Within r²SCAN+rVV10, the reaction O-Y(MeCp)2* + H2O → O-Y(MeCp)(OH)* + MeCpH (co-reactant's ligand exchange; following O-H* + Y(MeCp)3 → O-Y(MeCp)2* + MeCpH; the grafted Y is bonded to one O and one OH of the surface) on (101) surface of α-cristobalite SiO2 with 4.9 Q³ silanols per nm² (1.63 nm² supercell) (remark: this method missed its lab check on barriers) is found to have an intrinsic activation energy (adsorbed state to transition state) of 0.87 eV, a transition-state energy relative to the separated reactants of -0.15 eV and a reverse barrier height measured from the adsorbed product state of 0.33 eV.